DFT-r2SCAN run on amorphous oxide of In and Ga in the atomic ratio 2:1, O atom (neighbours Ga at 1.84 Å (which has 4 O), In at 2.10 Å (5 O), In at 2.11 Å (5 O)), quenched structure 8, no defects (remark: not checked against measurements; a learned potential made the glass) finished: O 1s BE shift (initial state only) vs. mean O BE of the defect-free film = -0.04 eV
DFT-r2SCAN run on amorphous oxide of In and Ga in the atomic ratio 1:2, O atom (bonded to 1 In and 2 Ga; 3.84 Å from the defect) (the higher in shift of 2 such) at an O vacancy (charge +2; the missing O was bonded to 1 In and 2 Ga; nearest metals Ga at 2.0 Å, Ga at 2.1 Å, In at 2.2 Å, Ga at 3.3 Å and Ga at 3.5 Å) (remark: not checked against measurements; a learned potential made the glass; without the cell's charged background, about 0.2 eV higher per unit of positive charge; with the core hole its sign may differ) finished: O 1s BE shift (initial state only) vs. mean O BE of the defect-free film = 0.45 eV, O 1s binding energy shift in the initial-state approximation, relative to the same atom without the defect = 0.10 eV
DFT-r2SCAN run on In-Ga-Zn oxide (amorphous, 1:4:1 metal atomic ratio), O atom (bonded to 2 Ga and 1 Zn; 3.15 Å from the defect) at an O vacancy with one H 2.5 Å away (charge +1; as H on metal; the missing O was bonded to 3 Ga; the metals nearest to the vacant site are Ga at 1.8 Å, Ga at 2.2 Å, Ga at 2.3 Å, Zn at 2.8 Å and Ga at 3.1 Å) (remark: not checked against measurements; a learned potential made the glass; without the cell's charged background, about 0.2 eV higher per unit of positive charge; with the core hole its sign may differ) finished: O 1s BE shift (initial state only) vs. mean O BE of the defect-free film = 0.06 eV, O 1s binding energy shift in the initial-state approximation, relative to the same atom without the defect = -0.20 eV
DFT-r2SCAN run on amorphous oxide of Ga and Zn in the atomic ratio 1:2, O atom (bonded to 1 Ga and 3 Zn; 2.63 Å from the defect) at interstitial H (charge -1; as H on metal; nearest metals Zn at 1.6 Å, Zn at 1.7 Å, Zn at 2.3 Å, Zn at 2.5 Å and Ga at 2.9 Å) (remark: not checked against measurements; a learned potential made the glass; usually not the lowest form at this charge; without the cell's charged background, about 0.2 eV higher per unit of positive charge; with the core hole its sign may differ) finished: O 1s BE shift (initial state only) vs. mean O BE of the defect-free film = -0.17 eV, O 1s binding energy shift in the initial-state approximation, relative to the same atom without the defect = -0.34 eV
DFT-r2SCAN run on amorphous oxide of In and Zn in the atomic ratio 1:2, O atom (bonded to 1 In and 2 Zn; to 1 In and 3 Zn without the defect; 1.68 Å from the defect) at interstitial H (charge -1; as a hydroxyl; nearest metals Zn at 2.2 Å, Zn at 2.4 Å, Zn at 2.5 Å, In at 2.7 Å and In at 2.7 Å) (remark: not checked against measurements; a learned potential made the glass; metals trap two of the electrons, and in HSE06 such forms are almost never as stable as charge +1; includes a lasting rearrangement of the glass; without the cell's charged background, about 0.2 eV higher per unit of positive charge; with the core hole its sign may differ) finished: O 1s BE shift (initial state only) vs. mean O BE of the defect-free film = 0.03 eV, O 1s binding energy shift in the initial-state approximation, relative to the same atom without the defect = -0.05 eV
DFT-r2SCAN run on amorphous oxide of In and Zn in the atomic ratio 5:1, O atom (bonded to 3 In; 2.88 Å from the defect) at interstitial H (charge +1; as a hydroxyl; nearest metals In at 2.5 Å, In at 2.6 Å, In at 2.7 Å, In at 2.8 Å and Zn at 2.9 Å) (remark: not checked against measurements; a learned potential made the glass; without the cell's charged background, about 0.2 eV higher per unit of positive charge; with the core hole its sign may differ) finished: O 1s BE shift (initial state only) vs. mean O BE of the defect-free film = -0.06 eV, O 1s binding energy shift in the initial-state approximation, relative to the same atom without the defect = -0.23 eV
DFT-r2SCAN run on amorphous oxide of Ga and Zn in the atomic ratio 1:5, O atom (bonded to 4 Zn; 3.09 Å from the defect) at interstitial H (charge -1; as a hydroxyl; nearest metals Zn at 2.2 Å, Zn at 2.4 Å, Zn at 2.4 Å, Zn at 2.4 Å and Zn at 2.8 Å) (remark: not checked against measurements; a learned potential made the glass; it may ionize in a larger cell; metals trap two of the electrons, and in HSE06 such forms are almost never as stable as charge +1; includes a lasting rearrangement of the glass; without the cell's charged background, about 0.2 eV higher per unit of positive charge; with the core hole its sign may differ) finished: O 1s BE shift (initial state only) vs. mean O BE of the defect-free film = -0.05 eV, O 1s binding energy shift in the initial-state approximation, relative to the same atom without the defect = -0.01 eV
DFT-r2SCAN run on amorphous In-Ga-Zn oxide (In:Ga:Zn = 1:3:2), O atom (bonded to 2 Ga and 1 Zn; 3.73 Å from the defect) at an O vacancy with one H 3.9 Å away (charge -1; as H on metal; the missing O was bonded to 1 Ga and 3 Zn; the metals nearest to the vacant site are Ga at 1.6 Å, Zn at 1.6 Å, Ga at 2.0 Å, Ga at 3.2 Å and Ga at 3.3 Å) (remark: not checked against measurements; a learned potential made the glass; it may ionize in a larger cell; metals trap two of the electrons, and in HSE06 such forms are almost never as stable as charge +1; without the cell's charged background, about 0.2 eV higher per unit of positive charge; with the core hole its sign may differ) finished: O 1s BE shift (initial state only) vs. mean O BE of the defect-free film = 0.21 eV, O 1s binding energy shift in the initial-state approximation, relative to the same atom without the defect = -0.15 eV
DFT-r2SCAN run on amorphous oxide of In and Ga in the atomic ratio 1:5, O atom (bonded to 2 In and 1 Ga; to 2 In and 2 Ga without the defect; 1.83 Å from the defect) at an O vacancy (charge +2; the missing O was bonded to 1 In and 2 Ga; nearest metals Ga at 1.9 Å, In at 2.2 Å, Ga at 2.3 Å, Ga at 3.2 Å and Ga at 3.3 Å) (remark: not checked against measurements; a learned potential made the glass; without the cell's charged background, about 0.2 eV higher per unit of positive charge; with the core hole its sign may differ) finished: O 1s BE shift (initial state only) vs. mean O BE of the defect-free film = -0.19 eV, O 1s binding energy shift in the initial-state approximation, relative to the same atom without the defect = 0.10 eV
DFT-r2SCAN run on amorphous In-Ga-Zn oxide (In:Ga:Zn = 1:3:6), O atom (bonded to 1 In, 1 Ga and 2 Zn; 2.63 Å from the defect) at interstitial H (charge +1; as a hydroxyl; nearest metals Zn at 2.3 Å, Zn at 2.4 Å, Zn at 2.5 Å, Ga at 2.8 Å and Zn at 2.8 Å) (remark: not checked against measurements; a learned potential made the glass; without the cell's charged background, about 0.2 eV higher per unit of positive charge; with the core hole its sign may differ) finished: O 1s BE shift (initial state only) vs. mean O BE of the defect-free film = 0.27 eV, O 1s binding energy shift in the initial-state approximation, relative to the same atom without the defect = 0.12 eV
DFT-r2SCAN run on amorphous In2O3, O atom (bonded to 4 In; 2.70 Å from the defect) at interstitial H (charge -1; as H on metal; nearest metals In at 1.9 Å, In at 2.1 Å, In at 2.9 Å, In at 3.3 Å and In at 3.4 Å) (remark: not checked against measurements; a learned potential made the glass; usually not the lowest form at this charge; without the cell's charged background, about 0.2 eV higher per unit of positive charge; with the core hole its sign may differ) finished: O 1s BE shift (initial state only) vs. mean O BE of the defect-free film = -0.14 eV, O 1s binding energy shift in the initial-state approximation, relative to the same atom without the defect = -0.13 eV
DFT-r2SCAN run on In-Ga-Zn oxide (amorphous, 2:3:1 metal atomic ratio), O atom (bonded to 2 Ga and 1 Zn; 1.99 Å from the defect) at interstitial H (charge -1; as a hydroxyl; nearest metals Zn at 2.3 Å, Zn at 2.4 Å, Ga at 2.5 Å, Ga at 2.6 Å and Zn at 2.7 Å) (remark: not checked against measurements; a learned potential made the glass; metals trap two of the electrons, and in HSE06 such forms are almost never as stable as charge +1; without the cell's charged background, about 0.2 eV higher per unit of positive charge; with the core hole its sign may differ) finished: O 1s BE shift (initial state only) vs. mean O BE of the defect-free film = -0.18 eV, O 1s binding energy shift in the initial-state approximation, relative to the same atom without the defect = -0.19 eV